1. CoNiAl₂ [No. 51]: DFT-PBEsol calculated band gap 0.00 eV
2. Fe₃Co₂(0001) slab [No. 166], thickness t = 8.2 Å: DFT-r2SCAN calculated band gap 0.00 eV
3. PbC2O4 [P-1]: HSE06@PBE calculated band gap 4.11 eV
4. zinc sulfide (ZnS), (10-10) surface slab, roughly 10 Å in thickness, outermost S sites occupied by Se: DFT (LDA) calculated band gap 1.64 eV